Calculated properties

α-cristobalite SiO2(101) with 4.9 single silanols per nm², band of the C-H stretch of CH3 bonded to N (one mode per cell) at the reacting site after the step Hf-O-H* + SiH(NMe2)3 → Hf-O-SiH(NMe2)2* + HNMe2 (earlier: HfCl4 binds at O-H and loses Cl as HCl, then H2O replaces the grafted group's Cl with OH, releasing HCl (three times)), 1.6 nm² cell / rev-vdW-DF2 (remark: the product may have lower forms) / mean length of the stretching bonds: 1.105 Å